DFT results

formula, symmetry, system, functional, result
rhombohedral AlCu2Co(11-20) surface, No. 160, 7.8 Å thick, r2SCAN, magnetic moment 0.40 μB/atom
Cu2ZnSnSe4, I-42m, "Pt substituting for Sn, 1 in 4", r2SCAN, energy of substitution 1.63 eV